At the hybrid DFT (HSE06) level, Cu4 S4 Ti1 in I-42m shows a net spin moment of 0.00 Bohr magnetons per atom.